DFT results

[r2SCAN ΔSCF on r2SCAN+rVV10 geometries] bare W(110), C atom (bonded to H and 2 C, and to 3 W of the surface) of intact adsorbed Mo(C6H6)2, coverage 0.88 per nm² (remark: not checked against measurements; partly dissociated, with a bond stretched by over 18%): core-level C 1s binding-energy shift (relative to C bonded to H, 2 C and Mo in gaseous Mo(C6H6)2, after adding the adsorbate-free surface's work function) = -0.15 eV, initial-state part of the C 1s shift (relative to C bonded to H, 2 C and Mo in gaseous Mo(C6H6)2, after adding the adsorbate-free surface's work function) = 2.35 eV, final-state (screening) part of the C 1s shift (relative to C bonded to H, 2 C and Mo in gaseous Mo(C6H6)2, after adding the adsorbate-free surface's work function) = -2.50 eV